{"formula": "IF3", "sg": "Pnma, orthorhombic", "xc": "HSE06 hybrid DFT", "calculated minimum vertical gap between the valence and conduction bands [eV]": 3.68, "calculated Eg^SOC [eV]": 3.62, "calculated min. direct gap (incl. SOC) [eV]": 3.71}
{"formula": "InSb2Se", "sg": "R3m, rhombohedral", "xc": "r2SCAN+rVV10", "unscreened intraband plasma energy [eV]": 3.88, "lowest of the three principal unscreened plasma energies [eV]": 3.65, "first (lowest) plasmon energy [eV]": 14.99, "interband absorption onset energy [eV]": 0.72, "total solar absorptance of an opaque surface [%]": 51, "T_lum (film thickness 10 nm) [%]": 19}
{"formula": "Ba6Au2Zn", "sg": "Fmmm, orthorhombic", "xc": "r2SCAN+rVV10", "partial DOS of Ba 5d states at EF per eV and Ba atom": 1.01, "partial DOS of Au 5d states at EF per eV and Au atom": 0.067, "partial DOS of Zn 3d states at EF per eV and Zn atom": 0.008}
{"formula": "Y6Mg23Si", "sg": "Fm-3m, cubic", "xc": "r2SCAN meta-GGA", "C_abs/V of a small sphere in water (400–700 nm) [μm²/μm³]": 15, "C_abs/V of a small sphere in water (700–1350 nm) [μm²/μm³]": 4.3}
{"formula": "Au5In2Sb2", "sg": "P-1, triclinic", "xc": "r2SCAN meta-GGA", "mean Bader atomic volume of gold [Å^3]": 24.3, "mean Bader atomic volume of indium [Å^3]": 19.2, "mean Bader atomic volume of antimony [Å^3]": 22.8}
{"formula": "Pd7Pt4Cu", "sg": "P-3m1, trigonal", "xc": "r2SCAN meta-GGA", "worst-axis ρ0λ [×10⁻¹⁶ Ω m²]": 11.5, "transport spin polarization Pt [%]": 6}
{"formula": "YScCo2Al", "sg": "Imm2, orthorhombic", "xc": "r2SCAN meta-GGA", "volume [Å^3/atom]": 17.4}
{"formula": "MgHfO3", "sg": "R3c, rhombohedral", "xc": "r2SCAN meta-GGA", "n(Hf 5d) per atom summed over filled states": 1.7, "hafnium 5d band centre (filled states only, valence band top at zero) [eV]": -2.81, "n(O 2p) per atom summed over filled states": 5.1, "oxygen 2p band centre (filled states only, valence band top at zero) [eV]": -1.69}
{"formula": "GdAu2O4", "sg": "C2/c", "xc": "r2SCAN meta-GGA", "volume [Å^3/atom]": 13.2}
{"formula": "LiEuCu2F8", "sg": "I422, tetragonal", "xc": "r2SCAN+U", "volume [Å^3/atom]": 11.9}
{"formula": "TiRhAu", "sg": "Imm2, orthorhombic", "xc": "r2SCAN meta-GGA", "formation energy from the elements [eV per atom]": -0.62}
{"formula": "Na2LiP", "sg": "P63/mmc, hexagonal", "xc": "r2SCAN meta-GGA", "electron DOS mass mde [m_0]": 0.20, "conduction band effective density of states Nc at 300 K [cm^-3]": 2.3e+18, "gap to the next-higher conduction band [eV]": 2.63, "hole mass [m_0]": 1.2, "effective hole mass for density of states calculations [m_0]": 4.5, "Nv at 300 K [cm^-3]": 2.4e+20}